Cu$_4$NiCa [P$\bar{6}$m2] was studied in PBEsol, where its min. optical phonon freq. at Γ (imag. as negative) equals 113.6 cm^-1, its e-ph resistivity at room temperature (I ∥ ab) equals 6.659 micro-ohm cm, its ρ$_{ph}$(300 K) along c equals 6.585 micro-ohm cm, its electron-phonon coupling strength λ equals 0.142 and its mean free path l$_e$ of conduction electrons at room temperature equals 21.66 nm.
Within r2SCAN, NaGeO$_6$I [P312] is found to have a min. optical phonon freq. at Γ (imag. as negative) of 161.8 cm^-1, an average ε$_∞$ of 3.113, a direction-averaged n(0) of 1.764 and a n$_e$ − n$_o$ of -0.275.
PtMoTi$_2$ [Fm$\bar{3}$m] (lattice parameters set to Hf$_2$MoPt values) was studied in HSE06, where its min. optical phonon freq. at Γ (imag. as negative) equals 109.7 cm^-1.
La$_2$Mg$_3$Ba [P4/mmm] was studied in HISS, where its min. optical phonon freq. at Γ (imag. as negative) equals 56.92 cm^-1.
Within r2SCAN, GeSi6C7 [I-4m2] is found to have a min. optical phonon freq. at Γ (imag. as negative) of 154.3 cm^-1, an average κ$_L$ at room temperature of 220.7 W/(m K), a lattice thermal conductivity perpendicular to the c axis at room temperature of 274.1 W/(m K) and a direction-averaged lattice contribution to the thermal conductivity at room temperature with every element isotopically pure of 272.3 W/(m K).
Mn$_2$CoFe$_3$ [P4/mmm] (at p = 2.5 GPa) was studied in SevenNet-l3i5 (machine-learned potential), where its min. optical phonon freq. at Γ (imag. as negative) equals 84.24 cm^-1.
Within PET-MAD-S 1.6 (machine-learned potential), Sn$_2$Ge$_3$S$_2$Se$_3$ [R3m] is found to have a min. optical phonon freq. at Γ (imag. as negative) of 34.12 cm^-1.
AlPtTa [F$\bar{4}$3m] was studied in PBEsol, where its min. optical phonon freq. at Γ (imag. as negative) equals 182.2 cm^-1 and its n$_e$ − n$_o$ equals 0.000.